With rev-vdW-DF2, we obtain for the band of the O-H stretch of hydrogen-bonded OH bonded to Si (the lower in wavenumber of 2 such; 4 modes per cell) at the reacting site before the step O-H* + HfCl4 → O-HfCl3* + HCl on α-quartz SiO2(0001) with 9.7 geminal silanols per nm² (1.4 nm² cell) a mean internuclear distance r of the bonds taking part in the stretch of 0.993 Å.